Simulation summary

optB88-vdW gives In₂Ga₂SbAsBi₂ (space group R3m, rhombohedral) (remark: doubtful: it includes the strain energy of another functional's geometry) an alloy formation enthalpy from the R3m parent compounds InGaSbBi and InGaAsBi of 5.245 meV atom⁻¹.